Calculations on UPd2Ge2 in I4/mmm, No. 139 with HSE06 (remark: not the ground state) yield a theoretical band gap of 0.00 eV.
With r2SCAN+rVV10, we obtain for a manganese-on-mercury substitution in zinc-blende HgSe in F-43m, No. 216 (1 out of 16) a net spin moment of the cell of 4.926 μB and a largest spin moment on one atom of 4.379 μB.
Calculations on MgBeHg8S4Se6 in C2 with PBEsol (remark: doubtful: it relaxed to a cell whose proportions differ from the given one's by over 8%) yield a volume of 25.9 Å³/atom.
With PBEsol, we obtain for a neutral platinum vacancy defect (site 3 of 3) in La2Pt4AlGe3 in P-4m2, No. 115 (30-atom supercell, referenced to the pure elements) a defect formation energy of 2.70 eV.
Calculations on the HgGa4P4Se (11-20) surface in R3m, No. 160 (slab thickness = 5.8 Å) with PBEsol yield an ionization energy of 5.48 eV.
Calculations on a film, in (10-10) orientation, of La3Bi2Se (~12 Å thick, indexed on the ordered crystal's axes, outermost Bi replaced by Mo) with optPBE-vdW yield a work function of 3.29 eV.
With DSH, we obtain for PbSnS2 in P2_1/c, No. 14 a theoretical widest gap near the Fermi level of 1.537 eV and a theoretical gap between filled and empty levels of 1.537 eV. Experimentally, PbSnS2 (Pnma) has an optical gap of 1.05 eV.
With TPSS, we obtain for a silicon-on-gallium substitution (next to 4 N) in Ga3AlN3As in Cm, No. 8 (dopant: Si, 16.7%) a density of states within about 0.4 eV of the Fermi level of 0.083 states/eV per atom.
Calculations on Sr4Nb3SbO14 in Cm, No. 8 with r²SCAN (remark: doubtful) yield a hole mass (harmonic mean over directions) of 1.865 m_e.
With PBEsol, we obtain for a neutral nitrogen interstitial defect in La5Ag2Sb in I4/mcm, No. 140 (32-atom supercell, referenced to the pure elements) a defect formation energy of -2.63 eV.
Calculations on the (100) surface of ScNiC2 in P4/nmm (6.7 Å film) with HSE06 yield a density of states within about 0.2 eV of the Fermi level of 0.307 states/eV per atom.
With HSE06, we obtain for Zr substituting for Ga in spinel ZnGa2O4 in Fd-3m (1 in 8) a substitution energy of -1.34 eV.